Task: estimate the DFT (PBEsol) result for Na2Mg5Sn3 (I4/mmm, tetragonal) (+2.25% biaxial strain in the (001) plane).
Answer: length of lattice vector a 4.762 Å, c-axis lattice parameter 22.82 Å, density 3.361 g cm⁻³, mean NN distance 2.979 Å, shortest Mg nearest-neighbour distance 2.860 Å and maximum distance from Mg to its first-shell neighbors 3.538 Å

Q: What does DFT (PBEsol) give for Cu3In5Al (P3m1, trigonal) (remark: doubtful: the k-mesh, or the interpolation on it, may be too coarse)?
A: The length of lattice vector a is 4.366 Å and the c-axis lattice parameter is 10.62 Å.

Q: What does DFT (PBE) give for NbSiC2 (P3m1) (+1.6% biaxial strain in the (0001) plane)?
A: The length of lattice vector a is 3.274 Å, the c-axis lattice parameter is 16.36 Å, the density is 4.757 g cm⁻³, the mean NN distance is 1.980 Å, the shortest C nearest-neighbour distance is 1.896 Å and the maximum distance from C to its first-shell neighbors is 2.160 Å.

Q: What does DFT (PBEsol) give for TiTaSi4 (Amm2, orthorhombic)?
A: The length of lattice vector a is 3.578 Å, the unit-cell edge length b is 3.534 Å, the c-axis lattice parameter is 13.58 Å, the density is 6.596 g cm⁻³ and the mean NN distance is 2.506 Å.

Task: estimate the DFT (PBEsol) result for MnS2 (Pnnm) (-1.5% uniaxial strain along [100]).
Answer: length of lattice vector a 4.556 Å, unit-cell edge length b 5.486 Å, c-axis lattice parameter 3.210 Å, density 4.927 g cm⁻³, mean NN distance 2.204 Å and shortest S nearest-neighbour distance 2.204 Å
In the lab, unstrained MnS2 (hauerite (pyrite type), Pa-3) shows a density of 3.463 g/cm³ (natural mineral, specific gravity).

Q: What does DFT (PBE) give for ditantalum pentoxide (Cmmm, orthorhombic) (-1.5% uniaxial strain along [100])?
A: The length of lattice vector a is 3.813 Å, the unit-cell edge length b is 13.26 Å, the c-axis lattice parameter is 3.893 Å, the density is 7.456 g cm⁻³, the mean NN distance is 1.944 Å and the shortest Ta nearest-neighbour distance is 1.915 Å.
Measurements on unstrained Ta2O5 (phase not stated) find a density of 8.02 g/cm³.

Task: estimate the DFT (PBEsol) result for Ti4NbN5 (Immm).
Answer: length of lattice vector a 2.993 Å, unit-cell edge length b 4.248 Å, c-axis lattice parameter 15.04 Å, density 6.155 g cm⁻³ and mean NN distance 2.104 Å

Task: estimate the PBE+D3(BJ) result for In3GaSe3S (P3m1, trigonal) (+1.2% biaxial strain in the (0001) plane).
Answer: length of lattice vector a 3.966 Å, c-axis lattice parameter 16.28 Å, density 5.115 g cm⁻³, mean NN distance 2.592 Å, shortest In nearest-neighbour distance 2.555 Å and maximum distance from In to its first-shell neighbors 2.793 Å